crystal; case; functional; remark; result
B–K pair (neutral atoms, isolated); lowest-energy state found, with respect to the isolated atoms; scalar-relativistic CCSD(T); not checked against measurements; interatomic potential energy U(r) at r = 2.2 Å -0.176 eV
β-phase ZrF4(100) with a single added ZrF4 unit; ligand transfer F* + Al(CH3)3 → CH3* + AlF(CH3)2, which hands CH3 to the added Zr atom (originally bonded to 6 F), cell area 1.54 nm²; transition-state theory on RPBE//r2SCAN+rVV10; "r2SCAN+rVV10 missed its lab check on barriers; a lower path may exist; the products lie above the transition state"; "log10 of the unimolecular rate constant in s⁻¹ at 150 °C, adsorbed state to transition state 5.0; log10 of the unimolecular rate constant in s⁻¹ at 250 °C, adsorbed state to transition state 6.6; log10 of the unimolecular rate constant in s⁻¹ at 350 °C, adsorbed state to transition state 7.6"
gas-phase reaction BiH2(iPr) → BiH + C3H8; -; transition-state theory on r2SCAN-D4//PBE0-D3(BJ); "not checked against measurements; the products need a change of spin"; "log10 of the HPL rate constant k∞ in s⁻¹ at 200 °C -2.1; log10 of the HPL rate constant k∞ in s⁻¹ at 300 °C 0.6; log10 of the HPL rate constant k∞ in s⁻¹ at 400 °C 2.6"
gas-phase oxidative addition RhCp + H2O → RhHCp(OH); -; CCSD(T)//ωB97X-D3(BJ); "the same calculation in ωB97M-V missed its lab check on activation energies; its basis overbinds saddles with such heavy atoms, so the barrier is probably too low"; ΔH‡(298 K) relative to separated reactants on the singlet surface 6.7 kJ/mol